Computed values

Q: What does DFT-PBEsol give for B substituting for Si at the Σ5 (210)[001] symmetric tilt grain boundary in diamond-cubic Si (charge state 0, one solute atom per 0.99 nm²) (remark: not checked against measurements; a carrier is delocalized, so it depends on the cell's size)?
A: The segregation energy at the preferred site with respect to the substitutional position in bulk Si (negative = exothermic) is -0.13 eV.